Simulation summary

At the DFT (r2SCAN) level, MgZnSc4Se8 [F-43m] (+0.5% biaxial strain in the (001) plane) shows a strain energy per atom of 0.257 meV per atom and an average of the two in-plane principal stresses (tension taken as positive) of 0.393 GPa. At the DFT (r2SCAN) level, GaBP2 [#156] (-1.6% equibiaxial strain in (11-20)) shows a strain energy per atom of 7.546 meV per atom and an average of the two in-plane principal stresses (tension taken as positive) of -4.897 GPa. At the rigid-ion Morse (force field) level, NiO [Fm-3m] (-0.8% biaxial strain in the (001) plane) (remark: not the ground state) shows a strain energy per atom of 1.467 meV per atom and an average of the two in-plane principal stresses (tension taken as positive) of -3.268 GPa. At the MACE-MPA-0 (machine-learned potential) level, NiCo5Ir [#65] (+3% equibiaxial strain in (100)) shows a strain energy per atom of 16.63 meV per atom and an average of the two in-plane principal stresses (tension taken as positive) of 6.823 GPa. According to DFT (PBEsol), Ti6NbAl5 [Cmmm] (+2.4% biaxial strain in the (010) plane, other dimensions held) has a strain energy per atom of 16.18 meV per atom and an average of the two in-plane principal stresses (tension taken as positive) of 6.319 GPa. According to PET-OMat-S (machine-learned potential), Ni3Ir8 [#12] ([001] axis strained uniaxially by +0.75%) has a strain energy per atom of 0.715 meV per atom and a uniaxial normal stress (compression negative) of 2.228 GPa. According to DFT (PBEsol), Pd3Si4 [#12] (+1% equibiaxial strain in (001)) (remark: doubtful) has a strain energy per atom of 1.560 meV per atom. According to MACE-MPA-0+D3(BJ) (machine-learned potential), AlScYLaO6 [#146] (under biaxial strain of +1.6% in the (0001) plane, other dimensions fixed) has a strain energy per atom of 8.368 meV per atom and an average of the two in-plane principal stresses (tension taken as positive) of 6.881 GPa. According to rigid-ion Morse (force field), 2H-CuScO2 [#194] (+3% shear deformation between [11-20] and [1-100]) has a strain energy per atom of 0.654 meV per atom and a shear stress component of 1.941 GPa. At the DFT (r2SCAN) level, AlSiSb [P3m1] (+1.5% biaxial strain in the (11-20) plane) shows a strain energy per atom of 5.131 meV per atom and an average of the two in-plane principal stresses (tension taken as positive) of 2.045 GPa. According to non-SCC DFTB (tight binding), orthorhombic tridymite (SiO2) [#20] (uniaxially strained by +2% along [100], zero transverse strain) has a strain energy per atom of 1.072 meV per atom and a uniaxial normal stress (compression negative) of 1.246 GPa. At the MEAM (force field) level, MnFeCo2Ni4 [Pmm2] (-4.5% biaxial strain in the (001) plane, other dimensions held) shows a strain energy per atom of 70.38 meV per atom and an average of the two in-plane principal stresses (tension taken as positive) of -24.95 GPa.